DFT results

Crystal & Space group & Method & Mean distance from Cs to its 10 nearest neighbours [Å] \\
\hline
Cs2NH5 & Cm & PBEsol & 3.121 \\